In3Ga2P3As2 (Cm), Sn substituting for In (site 2 of 3), 1 in 9 / MACE-MPA-0 (machine-learned potential) / substitution energy E_sub: 0.66 eV
Al₂InGaP₃As (Cm, No. 8), Mg_Al (next to 2 As and 2 P), 1 in 12 / PBE+D4 (remark: doubtful: it includes the strain energy of another functional's geometry) / substitution energy E_sub: 0.98 eV
ordered Ge₀.₄Si₀.₆ (C2/m, No. 12), In_Ge (next to 1 Ge and 3 Si), 1 in 12 / DFT-PBEsol (remark: doubtful) / substitution energy E_sub: 0.93 eV
hexagonal lanthanum oxide (P3̄m1, No. 164), Cl_O (4-fold site), 1 in 18 / DFT (r2SCAN) (remark: doubtful: it includes the strain energy of another functional's geometry) / substitution energy E_sub: 4.89 eV
Ru₂Al₃ (I4/mmm, No. 139), Cd_Al (next to 9 Al and 5 Ru), 1 in 27 / DFT-PBE (remark: doubtful: it includes the strain energy of another functional's geometry) / substitution energy E_sub: 2.50 eV
MoSeTe (P6̄m2, No. 187), P_Se, 1 in 8 / rVV10 (remark: doubtful: it includes the strain energy of another functional's geometry) / substitution energy E_sub: 0.97 eV
ordered Sc₀.₇₅In₀.₂₅N (C2/m, No. 12), Sn_In, 1 in 6 / rev-vdW-DF2 (remark: doubtful: it includes the strain energy of another functional's geometry) / substitution energy E_sub: 0.37 eV
ordered Sc₀.₅In₀.₅N (P4/mmm, No. 123), Ge_N (next to 2 In and 4 Sc), 1 in 16 / DFT-PBE (remark: doubtful: it includes the strain energy of another functional's geometry) / substitution energy E_sub: 5.18 eV